Simulation summary

With r2SCAN meta-GGA, we obtain for K2Ca(CO3)2 (R-3m) a mean Bader charge (K) of 0.87 e, a mean Bader charge (Ca) of 1.65 e, a mean Bader charge (C) of 2.36 e and a mean Bader charge (O) of -1.35 e.
With r2SCAN+rVV10, we obtain for Bi2In3S7 (#36) a mean Bader charge (Bi) of 1.37 e, a mean Bader charge (In) of 1.29 e and a mean Bader charge (S) of -0.94 e.
Calculations on HfPd2 (#63) with r2SCAN meta-GGA yield a mean Bader charge (Hf) of 1.77 e and a mean Bader charge (Pd) of -0.89 e.
With r2SCAN+rVV10, we obtain for C10H6F2N4 (#2) a mean Bader charge (C) of 0.53 e, a mean Bader charge (H) of 0.19 e, a mean Bader charge (N) of -1.28 e and a mean Bader charge (F) of -0.68 e.
With r2SCAN meta-GGA, we obtain for apatite-type Ca5V3O12Cl a mean Bader charge (Ca) of 1.64 e, a mean Bader charge (V) of 2.24 e, a mean Bader charge (O) of -1.17 e and a mean Bader charge (Cl) of -0.84 e.
Calculations on Y8RhAu2 (#12) with r2SCAN meta-GGA yield a mean Bader charge (Y) of 1.20 e, a mean Bader charge (Rh) of -3.46 e and a mean Bader charge (Au) of -3.07 e.
Calculations on Ba2Fe5Ge4 (#2) with r2SCAN meta-GGA yield a mean Bader charge (Ba) of 1.25 e, a mean Bader charge (Fe) of 0.21 e and a mean Bader charge (Ge) of -0.88 e.
Calculations on GdCdTiSbO7 (#74) with r2SCAN meta-GGA yield a mean Bader charge (Gd) of 2.21 e, a mean Bader charge (Cd) of 1.36 e, a mean Bader charge (Ti) of 2.40 e, a mean Bader charge (Sb) of 3.11 e and a mean Bader charge (O) of -1.30 e.
With r2SCAN+rVV10, we obtain for C14H13BrN2PdS (P-1) a mean Bader charge (N) of -0.58 e, a mean Bader charge (H) of 0.06 e, a mean Bader charge (Pd) of 0.52 e, a mean Bader charge (C) of 0.02 e, a mean Bader charge (S) of 0.10 e and a mean Bader charge (Br) of -0.53 e.
Calculations on Ba2LaIn2Bi4 (#12) with r2SCAN+rVV10 yield a mean Bader charge (Ba) of 1.29 e, a mean Bader charge (La) of 1.51 e, a mean Bader charge (In) of 0.16 e and a mean Bader charge (Bi) of -1.10 e.
With r2SCAN+rVV10, we obtain for SnGe2F6 (#15) a mean Bader charge (Sn) of 1.66 e, a mean Bader charge (Ge) of 1.50 e and a mean Bader charge (F) of -0.78 e.
Calculations on Ba3Au2 (#167) with r2SCAN meta-GGA yield a mean Bader charge (Ba) of 1.06 e and a mean Bader charge (Au) of -1.59 e.
With r2SCAN+rVV10, we obtain for C8H8Cl2CuNO2 (#2) a mean Bader charge (N) of -1.34 e, a mean Bader charge (H) of 0.25 e, a mean Bader charge (Cu) of 0.77 e, a mean Bader charge (C) of 0.30 e, a mean Bader charge (O) of -1.24 e and a mean Bader charge (Cl) of -0.67 e.
With r2SCAN meta-GGA, we obtain for BaF3 (#166) a mean Bader charge (Ba) of 1.75 e and a mean Bader charge (F) of -0.58 e.
With r2SCAN+rVV10, we obtain for C7H10CuO10 (#2) a mean Bader charge (Cu) of 1.32 e, a mean Bader charge (H) of 0.55 e, a mean Bader charge (C) of 0.79 e and a mean Bader charge (O) of -1.24 e.
Calculations on CoRh4Al5 (#123) with r2SCAN meta-GGA yield a mean Bader charge (Co) of -1.87 e, a mean Bader charge (Rh) of -2.11 e and a mean Bader charge (Al) of 2.06 e.
With r2SCAN+U, we obtain for CaPaMo2O8 (#82) a mean Bader charge (Ca) of 1.62 e, a mean Bader charge (Pa) of 3.02 e, a mean Bader charge (Mo) of 2.46 e and a mean Bader charge (O) of -1.19 e.
Calculations on TiWIr6 (#123) with r2SCAN meta-GGA yield a mean Bader charge (Ti) of 1.65 e, a mean Bader charge (W) of 1.38 e and a mean Bader charge (Ir) of -0.50 e.
Calculations on CsTl3Br6 (P21/c) with r2SCAN+rVV10 yield a mean Bader charge (Cs) of 0.85 e, a mean Bader charge (Tl) of 0.85 e and a mean Bader charge (Br) of -0.57 e.
With r2SCAN+rVV10, we obtain for CsLiSr2I6 (#146) a mean Bader charge (Cs) of 0.83 e, a mean Bader charge (Li) of 0.92 e, a mean Bader charge (Sr) of 1.55 e and a mean Bader charge (I) of -0.81 e.
With r2SCAN meta-GGA, we obtain for Y2RhSi (#38) a mean Bader charge (Y) of 1.60 e, a mean Bader charge (Rh) of -1.89 e and a mean Bader charge (Si) of -1.31 e.
With r2SCAN meta-GGA, we obtain for LaIrCuGa5 (#44) a mean Bader charge (La) of 1.54 e, a mean Bader charge (Ir) of -1.48 e, a mean Bader charge (Cu) of -0.56 e and a mean Bader charge (Ga) of 0.10 e.
Calculations on Li6Zr2O7 (#15) with r2SCAN meta-GGA yield a mean Bader charge (Li) of 0.89 e, a mean Bader charge (Zr) of 2.62 e and a mean Bader charge (O) of -1.51 e.
With r2SCAN+rVV10, we obtain for Hg3Se2Cl2 (I213) a mean Bader charge (Hg) of 0.58 e, a mean Bader charge (Se) of -0.22 e and a mean Bader charge (Cl) of -0.65 e.
Calculations on Ba8CaAu4 (#12) with r2SCAN meta-GGA yield a mean Bader charge (Ba) of 0.97 e, a mean Bader charge (Ca) of -1.00 e and a mean Bader charge (Au) of -1.68 e.
Calculations on K3Er3ZrS8 (R-3m) with r2SCAN+rVV10 yield a mean Bader charge (K) of 0.82 e, a mean Bader charge (Er) of 1.97 e, a mean Bader charge (Zr) of 2.24 e and a mean Bader charge (S) of -1.32 e.
With r2SCAN meta-GGA, we obtain for ScPd3 (#194) a mean Bader charge (Sc) of 1.67 e and a mean Bader charge (Pd) of -0.56 e.
Calculations on BaSr2SnN (P4/mmm) with r2SCAN+rVV10 yield a mean Bader charge (Ba) of 1.15 e, a mean Bader charge (Sr) of 1.35 e, a mean Bader charge (Sn) of -2.06 e and a mean Bader charge (N) of -1.80 e.
Calculations on PdPtSbO6 (#15) with r2SCAN meta-GGA yield a mean Bader charge (Pd) of 1.38 e, a mean Bader charge (Pt) of 1.68 e, a mean Bader charge (Sb) of 3.01 e and a mean Bader charge (O) of -1.01 e.
Calculations on NbPtSi (Pnma) with r2SCAN meta-GGA yield a mean Bader charge (Nb) of 1.21 e, a mean Bader charge (Pt) of -1.58 e and a mean Bader charge (Si) of 0.37 e.
Calculations on SrPdPt2Ga4 (#166) with r2SCAN meta-GGA yield a mean Bader charge (Sr) of 1.39 e, a mean Bader charge (Pd) of -0.43 e, a mean Bader charge (Pt) of -1.23 e and a mean Bader charge (Ga) of 0.37 e.
With r2SCAN meta-GGA, we obtain for Co3Ni3Rh2 (Pmmn) a mean Bader charge (Co) of 0.27 e, a mean Bader charge (Ni) of -0.01 e and a mean Bader charge (Rh) of -0.40 e.